Task: estimate the r2SCAN+SOC result for a HfTaN$_{2}$(10$\bar{1}$0) slab [P$\bar{3}$m1] (slab thickness = 5.2 Å).
Answer: γ$_{surf}$ 1.67 J m⁻²

Task: estimate the PET-MAD-S 1.6 (machine-learned potential) result for a CaLaCuGa(110) slab [F$\bar{4}$3m] (slab thickness = 12.8 Å).
Answer: γ$_{surf}$ 0.75 J m⁻²

Task: estimate the PET-OMat-S (machine-learned potential) result for a ScNiP(010) slab [Pnma] (slab thickness = 3.7 Å).
Answer: γ$_{surf}$ 1.71 J m⁻²

Task: estimate the DFT (PBEsol) result for a HfTiSe$_{4}$(110) slab [Imma] (slab thickness = 10.3 Å).
Answer: γ$_{surf}$ 0.49 J m⁻²

Q: What does HSE06 hybrid DFT give for a WFePt$_{2}$(110) slab [P4/mmm] (slab thickness = 3.8 Å) (remark: doubtful: it includes the strain energy of another functional's geometry)?
A: The γ$_{surf}$ is 2.49 J m⁻².

Q: What does r2SCAN+D3(BJ) give for the (10-10) surface of K4ZnSb2 [R-3m] (5.1 Å film)?
A: The γ$_{surf}$ is 0.34 J m⁻².

Task: estimate the HSE06 hybrid DFT result for a CrPd$_{4}$(001) slab [I4/m] (slab thickness = 5.8 Å) (remark: not the ground state; doubtful: it includes the strain energy of another functional's geometry).
Answer: γ$_{surf}$ 1.42 J m⁻²

Task: estimate the r2SCAN meta-GGA result for the (11-20) surface of MgLa2VO6 [R-3] (8.3 Å film).
Answer: γ$_{surf}$ 1.17 J m⁻²

Q: What does DFT (PBEsol) give for the (001) surface of HfVGe [P4/nmm] (7.2 Å film)?
A: The γ$_{surf}$ is 2.43 J m⁻².

Q: What does r2SCAN meta-GGA give for a Co$_{2}$Cu$_{2}$Al(10$\bar{1}$1) slab [R$\bar{3}$m] (slab thickness = 6.6 Å) (remark: doubtful)?
A: The γ$_{surf}$ is 1.34 J m⁻².

Task: estimate the DFT (PBEsol) result for a Be$_{2}$Hf(11$\bar{2}$0) slab [P6/mmm] (slab thickness = 11.3 Å).
Answer: γ$_{surf}$ 2.76 J m⁻²

Q: What does r2SCAN+SOC give for a Ba$_{8}$Ca(101) slab [I4/mmm] (slab thickness = 11.2 Å) (remark: doubtful: it includes the strain energy of another functional's geometry)?
A: The γ$_{surf}$ is 0.39 J m⁻².